{"formula": "Cd2HgS3", "sg": "Imm2, #44", "case": "-0.75% biaxial strain in the (001) plane", "xc": "DFT-PBEsol", "remark": "without LO-TO splitting", "highest optical phonon frequency at Γ [1/cm]": 292}
{"formula": "ScAsSe2Te", "case": "sheet", "xc": "DFT-HSE06", "calculated lowest direct bandgap [eV]": 1.951}